compound  space group  case  method  remark  result
a-HfO2 slab with 6.7 surface OH per nm²  -  reaction O-H* + Hf(NMe2)4 → O-Hf(NMe2)3* + HNMe2 (Hf(NMe2)4 = tetrakis(dimethylamido)hafnium) at a full inhibitor layer of methoxytrimethylsilane (bound by SiMe3(OMe) + H* → SiC3H9* + CH4O; 2.5 per nm²), less one molecule per cell,, 1.19 nm² cell, gas at 10 Pa  transition-state theory on optB88-vdW//r2SCAN+rVV10  not checked against measurements; from a constrained structure, not a true saddle; one patch of a glass that a learned potential made; with estimated vibrations  Arrhenius activation energy E_a with the adsorbed state as initial state, T = 250 °C 0.15 eV; log10 of the first-order rate constant for reaction of the adsorbed species, in s⁻¹, at 250 °C 8.5; log10 of the backward rate constant (s⁻¹) at 250 °C 10.5; lg of the reactive collision probability at the surface at 250 °C -0.1
gas-phase reaction SiH3Me + H2O → SiH2Me(OH) + H2  -  -  PBE0-D3(BJ)  -  absolute value of the TS imaginary frequency 1146 cm^-1; breaking O-H bond length in the transition state 1.109 Å; breaking Si-H bond length in the transition state 1.760 Å; H-H distance of the forming bond at the TS 1.162 Å; length of the incipient Si-O bond at the first-order saddle point 1.892 Å
initially clean Ru(0001) after adsorption of 1.3 F atoms per nm²  -  reaction HF(g) → F(surface) + 1/2 H2(g), 0.76 nm² cell  r2SCAN+rVV10  this method missed its lab check  average reaction energy from zero to this coverage -0.54 eV
bcc Mo(211) capped with a thin melt-quenched TiN layer  -  layer of 44 atoms per nm², mean of 2 samples, 146 Å² surface cell  PBEsol + Boltzmann transport  the same calculation in r2SCAN missed its lab check; a learned potential made the layer; so thin a layer can crystallize, which makes the result depend on the cell  fraction of drift momentum lost in surface scattering, 1 - p (0 if specular) 0.765; ⟨Δρ·d⟩ per surface, average over current directions, thick film 8.52 μΩ cm nm; excess resistivity × film thickness per surface, thick-film limit, for current flow along [1-1-1] 7.68 μΩ cm nm; excess resistivity × film thickness per surface, thick-film limit, for current flow along [01-1] 9.36 μΩ cm nm
rhodium–iridium neutral-atom pair in isolation  -  lowest electronic state found, spin-unrestricted  scalar-relativistic Hartree-Fock  unlike r2SCAN's  number of unpaired electrons (n_α − n_β) at r = 0.7 Å 4; number of unpaired electrons (n_α − n_β) at r = 1.3 Å 2; number of unpaired electrons (n_α − n_β) at r = 1.4 Å 2
gaseous CHClI2  -  name: chlorodiiodomethane  ωB97M-V//ωB97X-D3(BJ)  -  ΔE_relax (cation, neutral geometry → rearranged cation geometry) -0.33 eV; ΔE for relaxation of the anion from the neutral geometry to a weakly bound fragment complex -0.93 eV
bare, unpassivated (110) RuAl  -  surface Ru atom (bonded to H, 6 Al and 4 Ru, and to C of the adsorbate; 0.2 Å above the adsorbate-free surface's top heavy atom; one of 2 alike) beside intact adsorbed (benzene)(1,3-cyclohexadiene)ruthenium, coverage 1.00 per nm²  r2SCAN+rVV10  partly dissociated, with a bond stretched by over 18%; at best metastable, as a reacted form is lower  d_Ru-H 1.88 Å; length of the shortest ruthenium–aluminum bond 2.57 Å; Ru-Al bond length (max) 2.70 Å; shortest Ru–Ru bond 2.85 Å; d_max(Ru–Ru) 3.12 Å; bond length between surface Ru and adsorbate C 2.38 Å
hydroxylated wurtzite ZnO(0001) (5.6 bridging OH/nm²)  -  reaction O-H* + Hf(NMe2)4 → O-Hf(NMe2)3* + HNMe2 (Hf(NMe2)4 = tetrakis(dimethylamido)hafnium), 1.08 nm² cell, gas at 10 Pa  transition-state theory on optB88-vdW//r2SCAN+rVV10  r2SCAN+rVV10 missed its lab check on sticking probabilities; crowded by its periodic images; includes a rearrangement of the surface; the polar slab has an unscreened field  Arrhenius activation energy E_a with the adsorbed state as initial state, T = 250 °C 0.34 eV; log10 of the first-order rate constant for reaction of the adsorbed species, in s⁻¹, at 250 °C 9.1
threefold-coordinated Ga atom with one dangling bond and three N neighbours, near the interface between SiO2 and the polar faces of Al0.25Ga0.75N  -  0.5 Å into the Al0.25Ga0.75N from interface 1, the metal face, (0001), of Al0.25Ga0.75N against SiO2, Fermi level at the VBM of Al0.25Ga0.75N, against H2 molecules  HSE06 hybrid DFT  one site in one model; not checked against measurements  ΔE_f (q = +1) from the H-terminated site -2.11 eV; ΔE_f (q = 0) from the H-terminated site 1.05 eV; ΔE_f (q = -1) from the H-terminated site 4.72 eV
Br loss from SiH2Br* to give SiH2* and Br* on the Si-terminated (210) facet of TiSi (axis convention b < c < a)  -  -  rev-vdW-DF2  not checked against measurements  reaction energy with each species adsorbed separately -0.11 eV
α-quartz SiO2  P3221  C on Si's site next to interstitial O, charge +1, C1 symmetry  RPBE at r2SCAN's lattice  -  mean C–O distance (defect C to 3 O neighbours) 1.296 Å; oxygen–oxygen bond distance in the defect centre 1.350 Å
gaseous AlBr3(thf)⁻  -  doublet, in loosely held pieces, anion of: tribromo(tetrahydrofuran)aluminium  ωB97X-D3(BJ)  -  net Hirshfeld charge on the Al atom 0.09 e; min. signed Hirshfeld charge on one Br atom -0.35 e; highest Hirshfeld charge on any Br atom -0.30 e; net Hirshfeld spin population at the Al site 0.71; Hirshfeld spin density on each bromine atom 0.09
amorphous InGaZnO4 (cooled at 270 K/ps)  -  In atom (bonded to 5 O; 3.94 Å from the defect) at interstitial H (charge +1; as a hydroxyl; nearest metals Ga at 2.4 Å, Ga at 2.6 Å, In at 2.7 Å, In at 2.8 Å and Ga at 2.9 Å)  r2SCAN meta-GGA  such values missed their lab check, which had only other elements; a learned potential made the glass  ¹¹⁵In quadrupolar coupling constant C_Q 364 MHz; electric field gradient asymmetry parameter 0.14
amorphous In-Zn-O with In:Zn = 1:1  -  O atom (bonded to 3 In and 1 Zn; 3.87 Å from the defect) at interstitial H (charge -1; as a hydroxyl; nearest metals Zn at 2.4 Å, Zn at 2.5 Å, In at 2.5 Å, In at 2.6 Å and In at 2.7 Å)  LAK on r2SCAN geometries  such values missed their lab check; a learned potential made the glass; it may ionize in a larger cell; metals trap two of the electrons, and in HSE06 such forms are almost never as stable as charge +1; includes a lasting rearrangement of the glass  NQCC C_Q for ¹⁷O 2.86 MHz
clean Cu(111)  -  reaction OctSH → SH* + C8H17* (OctSH = 1-octanethiol), 1.48 nm² cell, gas at 10 Pa  transition-state theory on r2SCAN+rVV10  this method missed its lab check on sticking probabilities; the product can fall back, so it assumes a further step that takes 1 s; with estimated vibrations  log₁₀ of the net reaction rate per surface site (s⁻¹) at 150 °C, side reactions ignored 1.0; log₁₀ of the net reaction rate per surface site (s⁻¹) at 250 °C, side reactions ignored 0.6; log₁₀ of the net reaction rate per surface site (s⁻¹) at 350 °C, side reactions ignored -1.3; log₁₀ of the net reaction rate per surface site (s⁻¹) at 450 °C, side reactions ignored -3.3
gaseous RhI3⁻  -  anion of: rhodium triiodide  ωB97M-V//ωB97X-D3(BJ)  a ground state's spin is unsure  multiplicity of the most stable spin state 4
antiparallel bilayer of ZrS2 on H-MoTe2 sliding from AbA BaC to AbA CbA stacking  -  sites lettered from the bottom, anions in capitals, strained to a common lattice  optB86b-vdW  not checked against measurements; rough, as the gap is nearly or fully closed  electrostatic potential step change (top − bottom, in vacuum) -36.2 mV; switchable P_2D (half the absolute change in vertical dipole per area) 0.160 pC/m
stack of α-In2Se3-type In2S3 (fourfold side down), α-In2Se3-type In2S3 (fourfold side down) and α-In2Se3-type In2S3 (fourfold side up) (bottom to top) in AbBcA BcCaB CbAaC stacking  -  sites lettered from the bottom, anions in capitals  optB86b-vdW  not checked against measurements; rough, as the gap is nearly or fully closed  interlayer gap d between layers 1 and 2 from the bottom, measured between facing atomic planes 2.882 Å; interlayer gap d between layers 2 and 3 from the bottom, measured between facing atomic planes 2.884 Å
the aqueous cleavage of the Si-C bond of Si(OH)3-CH=CH2 (a cluster model of a low-k film, as made or after a plasma) by HF2⁻  -  3 further explicit waters, etchant at 1 mol/L, associative path  B3LYP-D4/C-PCM  this method missed its lab check  ΔG at 25 °C from the lower to the upper of the two points defining the ωB97M-V barrier 143.2 kJ/mol
cleavage of the IrCl–H bond in gas-phase IrHCl  -  -  ωB97M-V//ωB97X-D3(BJ)  not checked against measurements  bond cleavage energy at 0 K 2.83 eV
amorphous Ga-Zn-O with Ga:Zn = 1:5  -  Ga atom (neighbours O at 1.84, 1.85 and 1.87 Å; nearest metal Zn at 2.91 Å; 1.74 Å from the defect) with the most spin in its sphere at an O vacancy (charge +1; the missing O was bonded to 1 Ga and 3 Zn; nearest metals Ga at 1.7 Å, Zn at 1.9 Å, Zn at 2.5 Å, Zn at 2.7 Å and Ga at 3.2 Å)  HSE06 on r2SCAN geometries  a learned potential made the glass; this form is never the stable one in HSE06  s-projected atomic spin population (PAW sphere) 0.111 electrons; atomic p spin population (PAW sphere) 0.116 electrons; d spin density integrated over the atom's PAW sphere 0.007 electrons
CaNiIn2  Cmcm  axes a < c < b  r2SCAN meta-GGA  -  cell parameter a 4.316 Å; lattice parameter b 10.471 Å; unit cell dimension c 7.547 Å
wurtzite GaN  P63mc  Ge on N's site, in its lowest form at each charge  r2SCAN meta-GGA  not checked against measurements  lowest eigenvalue of the elastic dipole tensor in charge state +1, with the Fermi level at the VBM (positive for lattice expansion) 19.8 eV; intermediate principal component of the defect elastic dipole in charge state +1, Fermi energy at the valence-band maximum, positive for a defect that expands the host 19.8 eV; highest elastic dipole principal value for the defect with charge +1, Fermi level at the top of the valence band (expansion positive) 26.4 eV
gaseous WCl5(OEt)  -  name: pentachloro(ethoxo)tungsten  B2GP-PLYP-D3(BJ)//ωB97X-D3(BJ)  not checked against measurements; the ion is at best metastable  adiabatic ionization energy 9.60 eV
wurtzite aluminum nitride  P6_3mc  nitrogen-site oxygen (ON), charge 0, spin 1/2, about Cs symmetry, nucleus: N with 4 Al at 1.87 to 1.89 Å, 1.89 Å from the atom with the most spin, mean of 4 alike  HSE06 hybrid DFT  this charge is never the stable one  PAW-sphere p spin population of the atom 0.021 electrons
added Ru atom in a-HfSiO4  -  charge +2, Fermi level at mid-gap, mean over cells' lowest sites  r2SCAN+rVV10 on r2SCAN geometries  not checked against measurements; a learned potential made the glass  E_sol (ref. bulk Ru) 3.08 eV; solution energy relative to a free ruthenium atom -3.59 eV
Si(001) 2×1 surface, H-terminated away from the reaction site, with one C atom in the nearest top-layer site of the same kind not bonded to the reaction site  -  reaction Cl* + H* → HCl(g) (recombinative desorption) at the two atoms of one dimer (Si-Cl and Si-H), 2.36 nm² cell  RPBE//r2SCAN+rVV10  not checked against measurements  reaction energy ΔE_r to the isolated products 2.50 eV; reaction energy ΔE before by-product desorption, products adsorbed 2.46 eV; energy of desorption of the gaseous product 0.04 eV
gaseous MnCp2  -  name: bis(cyclopentadienyl)manganese  binary-encounter-Bethe (BEB) theory on Hartree-Fock orbitals with an ωB97M-V threshold  not checked against measurements; its ionization threshold is unsure; Hartree-Fock's electronic state may differ from DFT's; a ground state's spin is unsure  maximum total ionisation cross section by electron impact 25.4 Å²; position of the maximum in the electron ionisation cross-section 75 eV
4-atom tungsten nucleus on the surface of monolayer MoTe2  -  lowest form found, unreacted with the surface  HSE06+D3(BJ)//r2SCAN+rVV10  the same calculation in r2SCAN+rVV10 missed its lab check; rests on an intact structure that is metastable against reacting with the surface  per-atom atomization energy of the supported cluster, to free atoms and the bare surface 4.42 eV; reaction energy for dissociation into adsorbed fragments of 2 and 2 atoms 5.66 eV
rhombohedral LAO  R-3c  oxygen-site chlorine (ClO)  r2SCAN meta-GGA  -  Cl–Al nearest-neighbour bond length for charge +1 2.21 Å; off-centre displacement of the Cl atom at charge +1 0.13 Å
Hf0.5Zr0.5O2 (monoclinic, P21/c)  -  clamped to the polar phase's (011) plane at +3% biaxial strain, in its own lowest orientation, one quasi-random Hf16Zr16O64 cell  r2SCAN+rVV10  not checked against measurements  direction-averaged clamped-strain static permittivity 20.6; static permittivity normal to the film (at fixed strain, with its long axis at about 45° to the film's normal, its twofold axis in the film's plane and the normal within its obtuse angle) 21.3; mean high-frequency relative permittivity 4.93; lowest principal static κ at fixed strain 17.6; middle eigenvalue of the static dielectric tensor at fixed strain 21.9; highest principal static relative permittivity at constant strain 22.2
dimethylamine adsorbed on an adsorbate-free Ti(0001) surface  -  coverage 0.84 per nm², intact  r2SCAN+rVV10  the slab's magnetism is unchecked; the slab's magnetism is probably much exaggerated  adsorbate-induced work-function shift, Δφ -0.79 eV; absolute value of the Hirshfeld magnetic moment on the adsorbate 0.35 Bohr magnetons